Simulation summary

LAK on r²SCAN geometries predicts that an In atom (bonded to 5 O; 3.35 Å from the defect) (the lower in coupling of 2 such) at an O vacancy holding one H (charge +1; as H on metal; the missing O was bonded to 1 In and 3 Zn; nearest metals Zn at 1.9 Å, Zn at 2.3 Å, In at 2.6 Å, Zn at 2.9 Å and Ga at 3.2 Å) in amorphous InGaZnO4 (cooled at 270 K/ps) (remark: such values missed their lab check, which had only other elements; a learned potential made the glass; includes a lasting rearrangement of the glass) has a C_Q (e²qQ/h) of ¹¹⁵In of -154 MHz.